## Si on C's site near the interface of nitrided SiO2 on the polar faces of 4H-SiC, 5.8 Å into the 4H-SiC from interface 2, the C face, (000-1), of 4H-SiC against nitrided SiO2, at a site bonded to 4 Si
HSE06 results
remark: one site in one model; this method missed its lab check
isotropic part of the 29Si hyperfine tensor at the atom with the largest spin, charge state +1: -1.6 MHz

## an O vacancy near the interface of SiO2 on Si(111), 2.4 Å into the amorphous SiO2 from interface 1, at a site bonded to 2 Si
HSE06 results
remark: one site in one model; the carrier is trapped on other atoms nearby; its rebonding leaves an atom further out short of a bond; this method missed its lab check
isotropic part of the 29Si hyperfine tensor at the atom with the largest spin, charge state +1: -305.2 MHz